Computed values

* SnSiO4 in I41/amd: evGW0 theoretical energy band gap 5.38 eV
* Sc₄Mo₁₂N₂₁ in P-62m: r2SCAN volume 10.3 Å³ per atom
* Ca₄Al₂Sb₂Se₃ in R-3m: r2SCAN rigidity modulus 34 GPa, elastic modulus 82 GPa
* Cs₂SrF₄ in Pbam: r²SCAN+rVV10 net magnetic moment μ 0.00 μ_B/atom
* YSb₃Te₆ in P2₁/m: r²SCAN+rVV10 volume 33.3 Å³ per atom
* Y₃W₃Mo₂O₂₀ in C2/c: r²SCAN+U volume 13.8 Å³ per atom
* gallium molybdate in Pbcn: r²SCAN+U density 3.79 g cm⁻³, energy above the convex hull of competing phases -1 meV per atom
* CsVO₂Cl₂ in Pnma, (110)-oriented surface: r²SCAN+rVV10 γ_surf 0.20 J/m²
* ThSn₂GeO₈ in I-42m: r2SCAN formation energy per atom -2.31 eV per atom
* ScPt5Bi2 in I4/mmm: PBEsol formation energy per atom -0.64 eV per atom
* YNb₂C₃ in P6₃/mmc: r2SCAN formation energy per atom -0.48 eV per atom
* GdSI in Pmmn: r²SCAN+rVV10, quasi-harmonic to first order r2SCAN-calculated average linear thermal expansivity at T = 300 K 22.1 10⁻⁶/K, r2SCAN-calculated mean Grüneisen constant at 300 K 0.83, thermal pressure coefficient αK_T at 300 K calculated with r²SCAN 0.93 MPa/K, r2SCAN lattice thermal expansion coefficient (1/a)(da/dT) at 300 K 11.2 10⁻⁶/K, αb (300 K, r2SCAN) 0.2 10⁻⁶/K, thermal expansion coefficient along the c axis at 300 K calculated with r2SCAN 55.1 10⁻⁶/K
* pyrochlore-type tungsten trioxide, (100)-oriented surface, on: cation: r²SCAN+U NH₃ adsorption energy at a metal or metalloid cation site -1.87 eV
* Sc₃ThZrCN₄ in Cm: r2SCAN incompressibility 188 GPa
* Ni₁₆AlSi₇O₃₂ in P-43m: r²SCAN+U rigidity modulus 103 GPa, elastic modulus 267 GPa
* TiTa2ZnC2 in P63/mmc: r2SCAN rigidity modulus 125 GPa, elastic modulus 309 GPa